- Tb3AlC (Pm-3m): r2SCAN enthalpy of formation -0.50 eV atom⁻¹
- monoclinic C12H10Cl2N6S2Zn (C2/c, #15): r²SCAN+rVV10 enthalpy of formation -0.12 eV atom⁻¹
- monoclinic Mg1 O9 P3 (Cc, #9): r2SCAN enthalpy of formation -2.28 eV atom⁻¹
- Ti2CrRh (P4/mmm): r2SCAN enthalpy of formation -0.47 eV atom⁻¹
- RaPd(IO3)4 (P1): r2SCAN enthalpy of formation -0.71 eV atom⁻¹
- monoclinic Bi2 Dy1 Na3 S6 (C2/m, #12): r2SCAN enthalpy of formation -1.30 eV atom⁻¹
- tetragonal La3 Si2 (P4/mbm, #127): r2SCAN enthalpy of formation -0.70 eV atom⁻¹
- monoclinic H2 Na1 O8 P2 V1 (C2/c, #15): r²SCAN+U enthalpy of formation -2.26 eV atom⁻¹
- monoclinic Eu1 Hf1 O7 Si2 (C2, #5): r2SCAN enthalpy of formation -3.32 eV atom⁻¹
- RbUI6 (C2/m): r²SCAN+rVV10 enthalpy of formation -1.12 eV atom⁻¹
- Ba2Pd6BiTe (C2/m): r²SCAN+rVV10 enthalpy of formation -0.60 eV atom⁻¹
- trigonal Cl6 Cs1 Mn1 Na1 (P312, #149): r²SCAN+U+rVV10 enthalpy of formation -1.52 eV atom⁻¹
- rhombohedral Al1 Ga1 Se6 Zn3 (R3, #146): r2SCAN enthalpy of formation -0.85 eV atom⁻¹
- tetragonal Al2 Sc1 Ti1 (P4/mmm, #123): r2SCAN enthalpy of formation -0.44 eV atom⁻¹
- Sr7SnP6 (Ibam): r²SCAN+rVV10 enthalpy of formation -1.13 eV atom⁻¹
- monoclinic Cu2 O12 S3 (C2/c, #15): r2SCAN enthalpy of formation -1.05 eV atom⁻¹
- tetragonal Ga2 Ir1 Mn2 Rh1 Ti2 (P-4m2, #115): r2SCAN enthalpy of formation -0.61 eV atom⁻¹
- SrTeS3 (P212121): r²SCAN+rVV10 enthalpy of formation -1.03 eV atom⁻¹
- rhombohedral Bi1 Fe1 La3 (R3m, #160): r²SCAN+rVV10 enthalpy of formation -0.42 eV atom⁻¹
- monoclinic Cu1 Ge2 Hf2 (C2/m, #12): r2SCAN enthalpy of formation -0.59 eV atom⁻¹
- C15H16N2O3 (P-1): r²SCAN+rVV10 enthalpy of formation -0.19 eV atom⁻¹
- orthorhombic Bi1 Ga1 In4 (Immm, #71): r2SCAN enthalpy of formation 0.07 eV atom⁻¹
- tetragonal Ba1 In4 Pt4 (P42/nmc, #137): r2SCAN enthalpy of formation -0.69 eV atom⁻¹
- rhombohedral Au2 Ca1 Ga2 Mg2 (R-3m, #166): r2SCAN enthalpy of formation -0.57 eV atom⁻¹